DFT results

RbInI4O12 [C2] | MACE-MPA-0 (machine-learned potential) | lowest Γ-point phonon frequency excluding acoustic modes (imaginary reported as negative): 41.31 cm^-1
ordered YIn0.5Ga0.5CO [P3m1] | SevenNet-0+D3(BJ) (machine-learned potential) | heat of formation: -1.28 eV atom⁻¹